DFT results

Crystal & Symmetry & System & Method & Result \\
\hline
LaPd$_{3}$Au$_{2}$ & P6/mmm & - & HSE06 & density of states within about 0.2 eV of the Fermi level 0.240 states/eV per atom \\
Lu$_{2}$PtPd & Fm$\bar{3}$m & - & r²SCAN & density of states within about 0.2 eV of the Fermi level 0.476 states/eV per atom; shear modulus (Hill average) 42.86 GPa; Young's modulus (Hill average) 115.1 GPa; elastic constant C11 175.0 GPa; elastic constant C12 95.36 GPa; elastic constant C44 45.03 GPa \\
NbWSiC$_{3}$ & P3m1 & -1.6% biaxial strain in the (10-10) plane & r²SCAN & density of states within about 0.2 eV of the Fermi level 0.390 states/eV per atom; energy relative to the unstrained cell 9.251 meV/atom; mean in-plane stress, positive in tension -7.532 GPa \\
BaAu2Ga2 & I4/mmm & +2.25% uniaxial strain along [001] & vdW-DF-C09 & density of states within about 0.2 eV of the Fermi level 0.580 states/eV per atom \\
MnInAl2 & I4/mmm & - & r2SCAN-L & density of states within about 0.2 eV of the Fermi level 0.376 states/eV per atom; mean Fermi velocity 3.832 10⁵ m/s; spin polarisation near the Fermi level 46.88 %; largest spin moment on one atom 2.376 μB \\
RhCu & P4mm & on the lattice of PtCu & LDA & density of states within about 0.2 eV of the Fermi level 1.335 states/eV per atom \\
SrPbCu2O2Te2 & P3m1 & - & r²SCAN & density of states within about 0.2 eV of the Fermi level 0.549 states/eV per atom \\
Hf$_{5}$In & P4/mmm & on the lattice of Nb5In & GGA-PBEsol & density of states within about 0.2 eV of the Fermi level 1.224 states/eV per atom; Drude plasma energy (mean over directions) 4.523 eV; Drude plasma energy (in the basal plane) 5.223 eV; Drude plasma energy (along c) 2.608 eV; resistivity times mean free path, ρλ (mean over directions) 8.768 10⁻¹⁶ Ω m²; resistivity times mean free path, ρλ (in the basal plane) 6.689 10⁻¹⁶ Ω m² \\
BaRuP & P4/nmm & - & SCAN & density of states within about 0.2 eV of the Fermi level 0.570 states/eV per atom \\
ScHfIrAg & F$\bar{4}$3m & on the lattice of ScHfIrRh & GGA-PBEsol & density of states within about 0.2 eV of the Fermi level 0.719 states/eV per atom; mean Fermi velocity 4.136 10⁵ m/s; Drude plasma energy (mean over directions) 4.693 eV; resistivity times mean free path, ρλ (mean over directions) 10.08 10⁻¹⁶ Ω m² \\
W$_{2}$TaMo$_{3}$ & P4mm & on the lattice of Ti2TaMo3 & HSEsol & density of states within about 0.2 eV of the Fermi level 0.370 states/eV per atom \\
Ta$_{4}$W$_{2}$Ti$_{3}$ & P$\bar{3}$m1 & on the lattice of Ta4W2Mo3 & MS0 & density of states within about 0.2 eV of the Fermi level 1.362 states/eV per atom \\